{"compound": "tetragonal molybdenum monoboride", "space_group": "I41/amd", "system": "r2SCAN structure", "method": "HSE06 + Boltzmann transport with a constant mean free path", "remark": "not checked against measurements", "three-axis-averaged transverse orbital Δρ/ρ(0) at Bℓ = 100 T nm (ℓ the mean free path) [%]": 1.1, "three-axis-averaged transverse orbital Δρ/ρ(0) at Bℓ = 1000 T nm (ℓ the mean free path) [%]": 36, "longitudinal Lorentz-force magnetoresistance Δρ/ρ0 (three-axis mean, B × mean free path = 100 T nm) [%]": 0.58, "longitudinal Lorentz-force magnetoresistance Δρ/ρ0 (three-axis mean, B × mean free path = 1000 T nm) [%]": 17}
{"compound": "non-crystalline In–Ga–Zn oxide with [In]:[Ga]:[Zn] = 1:3:2", "system": "Ga atom (bonded to 4 O; 3.67 Å from the defect) at interstitial H (charge -1; as a hydroxyl; nearest metals Ga at 2.4 Å, Zn at 2.6 Å, In at 3.0 Å, Ga at 3.1 Å and Zn at 3.3 Å)", "method": "DFT (r2SCAN)", "remark": "not checked against measurements; a learned potential made the glass; metals trap two of the electrons, and in HSE06 such forms are almost never as stable as charge +1; includes a lasting rearrangement of the glass; without the cell's charged background, about 0.2 eV higher per unit of positive charge; with the core hole its sign may differ", "initial-state Ga 1s core-level binding energy shift relative to the Ga average in the defect-free film [eV]": 0.28, "Ga 1s BE shift (initial state only, same atom, defective minus pristine) [eV]": 0.27}